First-principles data

Calculations on Ga at the Σ17 (530)[001] STGB in bcc Mo (Mo substitutional site, 1.9 Å off the boundary plane, 1 solute/0.87 nm²) with r²SCAN (remark: this method missed its lab check) yield an energy of the segregated solute minus that of the solute on a substitutional site in bulk Mo of -0.26 eV. Calculations on the recoil ejection of SiH3 from the surface of silicon (110) terminated by hydrogen on each top silicon atom, then given 3.2 more hydrogen atoms per nm² (SiH3 group with 1 Si–Si back-bond and its Si at 0.91 Å below the outermost atom, launched as a whole along the outward normal, 1.25 nm² surface cell, T = 0 K) with r2SCAN molecular dynamics (remark: this method missed its lab check on differences between elements' cohesive energies; the threshold for a recoil of one of its atoms alone could be quite different) yield a minimum recoil kinetic energy needed to escape the surface of 3.99 eV and a ratio of threshold recoil energy to frozen-atom removal energy of 1.38. With ωB97M-V//ωB97X-D3(BJ), we obtain for the gas-phase reaction Al(CH3)3 + HOSiH2OSiH2OH → Al(OSiH2OSiH2OH)(CH3)2 + CH4 (path: direct proton transfer from the second OH; second reactant: a molecular model of a pair of neighbouring silanols; surface modeled: silica) (remark: not checked against measurements) an activation enthalpy ΔH‡ at 298 K for the singlet pathway from isolated reactants of -31.3 kJ/mol. With ωB97M-V with measured sublimation enthalpies and rev-vdW-DF2's formation energy of the solid, we obtain for the reaction Cu(hfac)(cod)(g) + 2 Al(CH3)3(g) → CuAl(s) + Al(hfac)(CH3)2(g) + 1/2 cod(g) + 1/2 cyclo[CHCHCHCHCHCHCHCH](g) + 1/2 C2H4(g) + 3 CH4(g) (cod: 1,5-cyclooctadiene, hfac: hexafluoroacetylacetonate) (remark: this method missed its lab check) a 298 K reaction enthalpy of -2.49 eV. Calculations on an O atom (bonded to 1 Ga and 2 Zn; 3.02 Å from the defect) at an O vacancy holding one H (charge -1; as H on metal; the missing O was bonded to 1 Ga and 3 Zn; nearest metals Zn at 1.5 Å, Ga at 1.7 Å, Zn at 2.0 Å, Zn at 2.3 Å and Ga at 3.4 Å) in In-Ga-Zn oxide (amorphous, 1:3:6 metal atomic ratio) with r²SCAN (remark: such values missed their lab check; a learned potential made the glass; metals trap two of the electrons, and in HSE06 such forms are almost never as stable as charge +1) yield a ¹⁷O C_Q of 4.54 MHz and an EFG asymmetry parameter η of 0.48. Calculations on an In atom (bonded to 5 O; 2.58 Å from the defect) at an O vacancy (charge +2; the missing O was bonded to 2 In and 2 Zn; nearest metals Zn at 1.8 Å, In at 2.6 Å, Zn at 2.6 Å, In at 2.7 Å and In at 3.4 Å) in In-Ga-Zn oxide (amorphous, 2:1:3 metal atomic ratio) with HSE06 on r2SCAN geometries (remark: such values missed their lab check, which had only other elements; a learned potential made the glass; includes a lasting rearrangement of the glass) yield a ¹¹⁵In C_Q of 296 MHz. Calculations on the etch step PF3(g) → F (on 1 Ga) + PF2 (on 1 Ga and 1 N), with the surface's Ga-N formed, and Ga-N parted (PF3 breaking its P-F bond) on bare GaN(10-10) slab (cell area 0.99 nm²) with r2SCAN+rVV10 (remark: the adsorbed state is a chemically bound adduct; the path starts from an adduct) yield a ZPE correction to E_ads (before reaction) of 0.05 eV. Calculations on the oxidative addition reaction CoCl2 + CH3OH → CoH(CH3O)Cl2 in the gas phase with r2SCAN-D4//ωB97X-D3(BJ) (remark: the same calculation in ωB97M-V missed its lab check on activation energies) yield an activation enthalpy ΔH‡ at 298 K for the doublet pathway from isolated reactants of 153.1 kJ/mol. With LAK with a full core hole on r2SCAN geometries, we obtain for an O atom (neighbours Ga at 1.90 Å (which has 4 O), Ga at 1.98 Å (4 O), Ga at 2.01 Å (4 O); 1.87 Å from the defect) at an O vacancy (charge +2; the missing O was bonded to 3 Ga; nearest metals Ga at 1.8 Å, Ga at 1.9 Å, Ga at 3.3 Å, Ga at 3.5 Å and Ga at 3.6 Å) in amorphous In-Ga oxide (In:Ga = 1:5) (remark: such values missed their lab check; a learned potential made the glass; includes a lasting rearrangement of the glass) a ΔE_onset (O K-edge XAS, relative to the same atom without the defect) of 0.63 eV and a centre-of-gravity shift of the O K-edge absorption spectrum with respect to the same atom in the defect-free cell of -0.28 eV. Calculations on a surface O atom (bonded to 2 Zr; accepting an H bond from N; 0.8 Å below the adsorbate-free surface's top heavy atom) beside reacted Hf(NMe2)4 (turned into C8H26HfN4 (with H2 from the slab, on O)) on hydroxylated monoclinic ZrO2(001), with 7.5 bridging OH per nm² (coverage 0.93 per nm²) with r2SCAN ΔSCF on r2SCAN+rVV10 geometries (remark: its lab check passed, but had no case like this; other products may be lower) yield an O 1s core ionization energy (relative to the vacuum level of the surface with no adsorbate, calibrated using one experimental peak) of 534.21 eV, an O 1s relative binding energy (substrate line set to zero) of -0.82 eV, an O 1s CLS in the initial-state approximation, relative to the substrate peak of -0.79 eV and an O 1s core-level shift from the substrate line (final-state part only) of -0.03 eV. With r2SCAN+rVV10, we obtain for a SnGeSeTe monolayer of the SnS structure type whose top side carries Ge and Se and whose bottom side carries Sn and Te (diagonal polar variant, own equilibrium lattice constants) (remark: not checked against measurements; the gap closes away from the polar form, so it's sensitive to the k-mesh) an energy referenced to the polar state of 68.53 meV per 4-atom cell. With PBEsol ΔSCF on r2SCAN+rVV10 geometries, we obtain for an N atom (in C3H9AlN; bonded to 3 C and Al) of reacted AlH3(NMe3) (split into C3H11AlN (on Ir and O) and H (on Ir)) on Ir(111)-(2×2)-O (θ = 1/4, fcc sites) (areal coverage of 0.98 per square nanometer) (remark: not checked against measurements; other products may be lower; the hole is probably overscreened in this small cell) a core-level N 1s binding-energy shift (relative to N bonded to 3 C and Al in gaseous AlH3(NMe3), after adding the adsorbate-free surface's work function) of 0.72 eV. Calculations on gaseous AlMe(OMe)2 (name: dimethoxo(methyl)aluminium) with binary-encounter-Bethe (BEB) theory on G0W0 levels//ωB97X-D3(BJ) (remark: not checked against measurements) yield an electron-impact total ionization cross section (TICS) at 100 eV of 15.3 Å², an electron-impact total ionization cross section (TICS) at 200 eV of 12.3 Å², an electron-impact total ionization cross section (TICS) at 500 eV of 7.30 Å² and an electron-impact total ionization cross section (TICS) at 1000 eV of 4.44 Å². With ωB97M-V//r2SCAN+rVV10, we obtain for the reaction S-H* + InMe3 → S-InMe2* + CH4 (first ligand exchange) on SH/H-terminated Ge(100)-(2×1), one of each per dimer, with all SH groups on the same side of the dimer row (1.28 nm² supercell) (remark: r2SCAN+rVV10 missed its lab check on barriers) an activation barrier relative to the adsorbed state of 0.85 eV, an apparent activation energy (TS relative to the separated reactants) of 0.08 eV, a reverse barrier from the adsorbed products of 2.33 eV and an overall barrier height, largest energy difference between any state and a later, higher one, counting desorption of 0.85 eV. With r2SCAN+rVV10, we obtain for Al/P co-substituted Pca2₁ Hf0.5Zr0.5O2 (Al on 3.12% of cation sites, P on 3.12% of cation sites) (zero stress, one Hf15Zr15AlPO64 special quasirandom structure (SQS)) a CN_eff(P) of 4.0, an average first-shell bond length of P of 1.555 Å, a CN_eff(O) of 3.1 and an average first-shell bond length of O of 2.083 Å. With rev-vdW-DF2, we obtain for AlEt3 adsorbed on θ-TaN(0001), with a full layer of NH in the places of the next N (coverage 1.12 × 10¹⁴ cm⁻², molecular state) (remark: an idealized termination) a shortest Al_ads–N_surf bond distance of 2.10 Å.